Simulation summary

Formula & System & Method & Remark & Stable defect charge at E$_F$ − E$_V$ = 0, with E$_V$ that of a-InGaZn$_4$O$_7$ [e] & Stable charge q with the Fermi energy at the amorphous InGaZn$_4$O$_7$ conduction-band edge [e] \\
\hline
O vacancy with added N near the amorphous Al$_2$O$_3$/amorphous InGaZn$_4$O$_7$ interface & 0.2 Å into the amorphous Al2O3 from interface 1 & TASK & one site in one model; shallow levels aren't counted; includes a wider rearrangement of the stack; a charge that is stable in HSE06 wasn't tried in r2SCAN & 2 & -1 \\
O vacancy with 2 N in place of 2 O beside it near the interface of amorphous HfO$_2$ on amorphous InGaZn$_4$O$_7$ & 0.2 Å into the amorphous HfO2 from interface 1 & HISS & one site in one model; shallow levels aren't counted; the defect moves or rebonds away from this site & 4 & 0.00 \\